Calculated properties

Q: What does PBEsol give for monoclinic Al3GaSb2As2 [Pm] (under uniaxial strain of +2% in the [010] direction, other dimensions fixed) (remark: without LO-TO splitting)?
A: The highest phonon wavenumber at q = 0 (without LO–TO splitting) is 342 cm-1.

Task: estimate the MACE-MPA-0 (machine-learned potential) result for Y4Bi3Sb [Pm-3m] (remark: without LO-TO splitting).
Answer: highest phonon wavenumber at q = 0 (without LO–TO splitting) 148 cm-1

Q: What does PBE give for tetragonal VTiC2 [P4/mmm] (remark: without LO-TO splitting)?
A: The highest phonon wavenumber at q = 0 (without LO–TO splitting) is 676 cm-1.

Task: estimate the PET-OMat-S (machine-learned potential) result for an atomically thin sheet of H2CdO2 (biaxial strain ε_∥ = +2%) (remark: without LO-TO splitting).
Answer: highest phonon wavenumber at q = 0 (without LO–TO splitting) 3778 cm-1

Q: What does MACE-MPA-0+D3(BJ) (machine-learned potential) give for tetragonal AgH2N [P4_2/ncm] (remark: without LO-TO splitting)?
A: The highest phonon wavenumber at q = 0 (without LO–TO splitting) is 3283 cm-1.

Task: estimate the PBEsol+D3 result for 2H-AlAuO2 [P6_3/mmc] (remark: without LO-TO splitting).
Answer: highest phonon wavenumber at q = 0 (without LO–TO splitting) 792 cm-1

Task: estimate the rigid-ion Morse (force field) result for tetragonal TiZn2SiO6 [P4/mmm] (remark: without LO-TO splitting).
Answer: highest phonon wavenumber at q = 0 (without LO–TO splitting) 915 cm-1

Q: What does MACE-MPA-0 (machine-learned potential) give for monoclinic HfCdCu2O4 [C2/m] (remark: without LO-TO splitting)?
A: The highest phonon wavenumber at q = 0 (without LO–TO splitting) is 701 cm-1.